Calculated properties

We ran r²SCAN+rVV10 on ordered Hf₀.₅Zr₀.₅S₃ (Pm) and found that its enthalpy of formation is -1.4 eV per atom.

When SnGeO4 (P-421m) is calculated with r²SCAN+rVV10, the cell volume per atom is 11 Å^3/atom.